Q: What does DFT (r2SCAN) give for ZrGeO4 (zirconium germanate) (space group I4_1/amd, #141)?
A: The total magnetic moment per atom is 0.00 Bohr magnetons per atom.

Q: What does HSE06+D3 give for TiGeBr6 (space group C2, #5)?
A: The total magnetic moment per atom is 0.00 Bohr magnetons per atom.